DFT results

1. an O vacancy near the interface of amorphous ZrO2 on amorphous Al2O3, 4.2 Å into the amorphous ZrO2 from interface 1, at a site bonded to 3 Zr: HSE06 hybrid DFT (remark: one site in one model; the glass itself may hold the carrier; this method missed its lab check) thermodynamic transition level ε(+1/0) relative to the valence band maximum of amorphous ZrO2 4.31 eV, thermodynamic transition level (+1/0), energy below the conduction band minimum of amorphous ZrO2 0.75 eV, thermodynamic transition level ε(+1/0) relative to the valence band maximum of amorphous Al2O3 4.34 eV, thermodynamic transition level (+1/0), energy below the conduction band minimum of amorphous Al2O3 1.10 eV, thermodynamic transition level ε(0/-1) relative to the valence band maximum of amorphous ZrO2 4.72 eV, thermodynamic transition level (0/-1), energy below the conduction band minimum of amorphous ZrO2 0.34 eV